Simulation summary

Q: What does RPBE + defect scattering theory give for a vacant molybdenum site in molybdenum disilicide [I4/mmm] (remark: not checked against measurements; only the initial slope, as a whole at.% may add far less)?
A: The isotropic average of the dilute-limit defect resistivity per at.% is 86.7 μΩ cm per at.%.